Calculated properties

With PBE, we obtain for YCr2Ge (yttrium chromium germanide) (No. 40) a maximum local spin moment of 1.810 Bohr magnetons.
Calculations on EuSr2Al2As4 (europium strontium aluminum arsenide) (No. 15) with PBE+U yield a maximum local spin moment of 6.730 Bohr magnetons.